Calculated properties

compound; space group; method; result
tetragonal Pt2Cu5Ni; I4/mmm; MACE-MPA-0 (machine-learned potential); "polycrystalline shear modulus in the Voigt-Reuss-Hill approximation 59.69 GPa; E_Hill 159.1 GPa; highest Γ-point phonon frequency of the simulation cell 238.1 cm-1; energy of mixing ΔE_mix (reference states: PtNi3 and PtCu3, both in space group Pm-3m) 20.83 meV per atom; Hill-averaged Poisson ratio 0.333; speed of sound (longitudinal, polycrystalline) 4.381 km/s"
Ti2CdN; Cmcm; PET-OMat-S (machine-learned potential); "polycrystalline shear modulus in the Voigt-Reuss-Hill approximation 51.19 GPa; E_Hill 134.4 GPa; Hill-averaged Poisson ratio 0.313; speed of sound (longitudinal, polycrystalline) 5.415 km/s; vt (polycrystal) 2.826 km/s; ΘD (elastic) 387.0 K"
trigonal RbAgSiF6; P312; PBEsol; "polycrystalline shear modulus in the Voigt-Reuss-Hill approximation 8.19 GPa; E_Hill 22.17 GPa; elastic stiffness c11 53.67 GPa; elastic stiffness c12 41.41 GPa; elastic stiffness c13 13.35 GPa"
monoclinic MgCdHgTe3; Cm; PET-OMAD-S (machine-learned potential); "polycrystalline shear modulus in the Voigt-Reuss-Hill approximation 9.99 GPa; E_Hill 27.53 GPa; Hill-averaged Poisson ratio 0.378; speed of sound (longitudinal, polycrystalline) 2.946 km/s; vt (polycrystal) 1.306 km/s; ΘD (elastic) 135.4 K"